Compound & Symmetry & Case & Functional & Result & lab value \\
\hline
PtSnSe & Pca2$_1$, No. 29 & - & DFT (r2SCAN) & average lattice thermal conductivity κ$_L$ at 300 K without isotope scattering (Boltzmann transport equation, r2SCAN) 9.97 W/(m K); relative weight of four-phonon processes in the scattering of heat-conducting phonons at 300 K (r2SCAN Boltzmann transport) 3 % & - \\
Sr$_3$CaSb$_2$O & Immm, No. 71 & - & hybrid DFT (HSE06) & theoretical band gap 1.37 eV & - \\
arsenic oxychloride & P2$_1$/c, No. 14 & - & r2SCAN+D4 & mass density 3.15 g/cm³; decomposition energy ΔE$_d$ (compound minus competing phases) -4 meV/atom & - \\
YZnAlSi & Pmm2, No. 25 & - & DFT (r2SCAN) & theoretical band gap 0.00 eV & - \\
La$_3$Po$_4$ & I4$_1$/amd, No. 141 & - & DFT (r2SCAN) & volume 39.8 Å^3/atom & - \\
SrNiSn$_3$ & I4mm, No. 107 & - & r2SCAN, from the optical spectrum & free-carrier plasma frequency ω$_p$ 4.27 eV & - \\
La5Y & P63/mmc & - & DFT (r2SCAN) & theoretical band gap 0.00 eV & - \\
KCoO2 & P63/mmc & - & DFT (r2SCAN) & total magnetic moment per atom 0.00 μB per atom & - \\
monoclinic PbCdI4 & C2/m & - & r2SCAN+rVV10 & m$_h$* along the heaviest direction 1.40 mₑ; separation ΔE between the top valence band and the next lower band at the hole band edge 0.65 eV; minimum energy separation to the next conduction band for states near the CBM 0.62 eV; closest approach in energy of the top valence band to the next lower band around the VBM 0.51 eV; electron mass m$_n$* along the lightest direction parallel to the layers 0.33 mₑ; conduction-band effective mass ratio in the layer plane (heaviest to lightest direction) 1.5 & - \\
YSeCl & P21/m & - & r2SCAN+D4 & total magnetic moment per atom 0.00 μB per atom & - \\
KNaRhH$_5$ & Pmm2, No. 25 & - & DFT (r2SCAN) & decomposition energy ΔE$_d$ (compound minus competing phases) 39 meV/atom & - \\
Si$_7$AsH$_7$ & Pm, No. 6 & - & r2SCAN+rVV10 & total magnetic moment per atom 0.00 μB per atom & - \\
HfRuH$_3$ & Cmcm, No. 63 & - & DFT (r2SCAN) & formation energy -0.42 eV atom⁻¹ & - \\
Ca$_4$Ga$_2$As$_2$S$_3$ & P-3m1, No. 164 & - & DFT (r2SCAN) & volume 23.2 Å^3/atom & - \\
Hg$_3$TeO$_6$ & Ia-3, No. 206 & - & hybrid DFT (HSE06) & theoretical band gap 2.54 eV & - \\
K2TeSe2 & Cmc21 & - & DFT (r2SCAN) & mass density 3.72 g/cm³; decomposition energy ΔE$_d$ (compound minus competing phases) -35 meV/atom; cohesive energy E$_c$ 2.78 eV atom⁻¹ & - \\
MgB8O6 & P-3 & - & DFT (r2SCAN) & formation energy -1.53 eV atom⁻¹ & - \\
GeS & C2/m & - & r2SCAN+rVV10 & formation energy -0.27 eV atom⁻¹ & GeS (orthorhombic, Pnma): formation enthalpy -69 kJ/mol \\
rhenium dioxide & P4/mmm, No. 123 & - & DFT (r2SCAN) & total magnetic moment per atom 0.00 μB per atom & - \\
PtHfO$_4$ & Cmmm, No. 65 & temperature: 300, grain: 20 & Boltzmann equation in PET-MAD, on a structure that the potential relaxed and DFT didn't & mean phonon thermal conductivity κ$_{ph}$ at 300 K from the Peierls-Boltzmann equation with a learned interatomic potential 42.28 W/(m K); lattice thermal conductivity (LTC) along the highest-LTC direction, MLFF-based BTE, 300 K 62.24 W/(m K); lowest directional lattice thermal conductivity at 300 K from the Boltzmann transport equation with a machine-learning interatomic potential 27.92 W/(m K); highest-to-lowest directional ratio of lattice thermal conductivity κ$_l$ at 300 K obtained by solving the BTE with a machine learning potential (MLP) 2.23; isotropic average of κ$_l$ at 300 K in the absence of isotopic disorder (MLFF-based Boltzmann transport calculation) 42.68 W/(m K); average phonon linewidth-to-frequency ratio at 300 K from the Boltzmann transport equation with a machine-learned interatomic potential 0.8 % & - \\
Sr$_2$PbMoO$_6$ & C2/m, No. 12 & - & DFT (r2SCAN) & high-frequency dielectric constant ε$_∞$ 6.27; lowest optical phonon frequency ω$_{opt}$(Γ) -75 cm⁻¹; top of the phonon spectrum at Γ with the LO–TO correction applied 747 cm⁻¹ & - \\
WMoO$_6$ & Pm, No. 6 & - & r2SCAN+D4 & static k value 19.1 & - \\
cadmium metagermanate & P-31c, No. 163 & - & DFT (r2SCAN) & effective mass of electrons 0.23 mₑ & - \\
TlPb$_3$S$_4$ & Cmmm, No. 65 & - & DFT (r2SCAN) & volume 26.2 Å^3/atom & - \\